Calculations on the (100) surface of WPtCu (space group P4/nmm) (4.1 Å film) with hybrid DFT (HSE06) yield a computed energy band gap of 0.00 eV.
Calculations on Sr2MnReSi2 (space group P-4m2, #115) with HISS yield a computed energy band gap of 0.00 eV.
With DFT (r2SCAN), we obtain for the (010) surface of Pb3Zn2S5 (space group C2/m) (4.1 Å film) a computed energy band gap of 2.15 eV.
With HISS, we obtain for the (100) MgZn2S2Te surface (space group Imm2, #44) (d_slab = 6.0 Å) a computed energy band gap of 2.90 eV.
With DFT (LDA), we obtain for the (11-20) Cu3Al4 surface (space group R-3m, #166) (d_slab = 7.0 Å) a computed energy band gap of 0.00 eV.
With hybrid DFT (HSE06), we obtain for the (101) Hf4NiSn surface (space group P4/mcc, #124) (d_slab = 6.3 Å) a computed energy band gap of 0.00 eV.
With TASK, we obtain for SnGe5Se3S3 (space group Cm) a computed energy band gap of 0.26 eV.
With r2SCAN+rVV10, we obtain for the (100) IrRh2Zn surface (space group I4/mmm, #139) (d_slab = 7.6 Å) a computed energy band gap of 0.00 eV.
With HSE12, we obtain for a two-dimensional crystal of ScHfTe4 (space group P2/m, #10) (3 ML) a computed energy band gap of 0.00 eV.
With vdW-DF-cx, we obtain for CsRbAuCl (space group R3m, #160) a computed energy band gap of 2.83 eV.
With DFT (LDA), we obtain for the (010) surface of YRhGa (space group Pnma) (8.5 Å film) a computed energy band gap of 0.00 eV.
Measurements on bulk CdBr2 (R-3m) find a band gap of 4.5 eV. Calculations on a two-dimensional crystal of CdCl2-type CdBr2 (3 ML) with PBEsol+D3 yield a computed energy band gap of 2.90 eV.